First-principles data

When MoO2Cl2 on hydroxylated m-HfO2(-111) (2.3 terminal OH, 2.3 bridging OH, 2.3 H2O per nm²) (molecular adsorption, coverage 0.76 nm⁻²) is calculated with RPBE-D3//r²SCAN+rVV10 (remark: not checked against measurements; a bond of the surface opens), the adsorption energy, defined as E(adsorbate/surface) − E(surface) − E(free adsorbate) is -1.43 eV.
When Ga(NEt2)3 adsorbed on α-cristobalite SiO2(101) with 4.9 single silanols per nm² (molecular adsorption, coverage 0.61 nm⁻²) is calculated with r²SCAN+rVV10 (remark: this method missed its lab check; counts from the monomer, though the vapour can be largely dimers; at best metastable, as a reacted form is lower in r2SCAN+rVV10), the adsorption energy, defined as E(adsorbate/surface) − E(surface) − E(free adsorbate) is -1.36 eV.
We ran rev-vdW-DF2//r²SCAN+rVV10 on HCl on Si(111) terminated by one Cl atom per surface Si atom (molecular adsorption, coverage 0.87 nm⁻²) (remark: not checked against measurements) and found that its adsorption energy, defined as E(adsorbate/surface) − E(surface) − E(free adsorbate) is -0.14 eV.
We ran ωB97M-V//r²SCAN+rVV10 on acetic acid adsorbed on hydroxylated α-Al2O3(0001), with 15.3 bridging OH per nm² (molecular adsorption, coverage 0.73 nm⁻²) (remark: not checked against measurements) and found that its adsorption energy, defined as E(adsorbate/surface) − E(surface) − E(free adsorbate) is -0.95 eV.
When O2* on rutile TiO2(110) fluorinated with 5.2 on-top and 5.2 bridging F per nm² (molecular adsorption, coverage 0.87 nm⁻²) is calculated with RPBE-D3//r²SCAN+rVV10 (remark: not checked against measurements; depends on the slab's thickness; the surface is metastable, as it has a lower form), the adsorption energy, defined as E(adsorbate/surface) − E(surface) − E(free adsorbate) is -0.08 eV.
When ZnEt2 adsorbed on β-Si3N4(0001) with 6.0 F and 6.0 NH per nm² (molecular adsorption, coverage 0.67 nm⁻²) is calculated with rev-vdW-DF2//r²SCAN+rVV10 (remark: not checked against measurements), the adsorption energy, defined as E(adsorbate/surface) − E(surface) − E(free adsorbate) is -0.43 eV.
When Si2H6 adsorbed on Ru(0001) precovered with 1.9 acac per nm² (1.59 nm² cell, acac: acetylacetonate) is calculated with RPBE//rev-vdW-DF2 (remark: the same calculation in rev-vdW-DF2 missed its lab check on clean surfaces; an adsorbate has partly split; it may split as it lands), the energy of adsorption (negative = exothermic) is -3.16 eV.
When CoCp2 adsorbed on Mo(110), with half a layer of O in threefold hollows (2×1) (coverage 0.89 per nm², intact) is calculated with r²SCAN+rVV10 (remark: not checked against measurements), the adsorption energy, defined as E(adsorbate/surface) − E(surface) − E(free adsorbate) is -1.36 eV.